DFT results

Compound, Space group, Case, Theory, Remark, Result
Sr4Ti3VN8, P4mm, "u: 4.9, double counting: fixed, bands: pbesol, kelvin: 600", PBEsol+DMFT at 600 K with U = 4.9 eV and a fixed double counting, -, relative DMFT spectral weight of the magnetic ions at the poorer gap edge (taken as 0 for no gap or a gap set by a wide band) 0.00 %
ZrMnB4, Pbam, -, r²SCAN, -, density 5.86 g cm⁻³; atomisation energy per atom 6.32 eV/atom; Fermi-level density of states 0.25 per eV per atom
FeSnAs, P213, -, r²SCAN+rVV10, -, enthalpy of formation 0.16 eV/atom
Rb2ScSbSe4, R-3m, -, vdW-DF3-opt2, -, mean atomic volume 28.7 Å^3/atom
Rb2MgBr4, I4/mmm, -, AFQMC on cohesion (against r²SCAN+rVV10), -, AFQMC correction to the cohesive energy -0.05 eV/atom
Sc3Ti12MnC16, Im-3m, -, r²SCAN, -, bulk elastic modulus 239 GPa
(100)-oriented AgGaS2 surface, P2/m, -, r²SCAN, -, surface formation energy 0.19 J/m²
Li7O2, P-3m1, -, r²SCAN, -, mean atomic volume 14.2 Å^3/atom
K2NaMnH6, P-3m1, -, r²SCAN, the magnetic order is undecided, largest local moment 1.57 μB; Js 0.00 T; energy of the lowest non-ferromagnetic order relative to the ferromagnetic state -1 meV per magnetic atom
LiMg3BiTe2, Pmn21, -, r²SCAN+rVV10, -, magnetic moment 0.00 Bohr magnetons per atom
NiTi3N4, P21/m, -, r²SCAN, -, density 5.16 g cm⁻³; decomposition energy (negative if stable) 93 meV atom⁻¹; atomisation energy per atom 6.13 eV/atom; Fermi-level density of states 0.31 per eV per atom
(010)-oriented BiNbReO6 surface, P21/c, -, r²SCAN, -, surface formation energy 1.16 J/m²
GeB2Se5, P-1, -, r²SCAN+rVV10, -, enthalpy of formation -0.20 eV/atom
(001)-oriented Li2YbMgS3 surface, Pnma, -, r²SCAN, -, surface formation energy 0.64 J/m²
ZrNbAl, Pmm2, -, r²SCAN, -, mean atomic volume 18.6 Å^3/atom
SrLa2Al2TiO9, I4/mmm, -, HSE06, -, mean atomic volume 11.1 Å^3/atom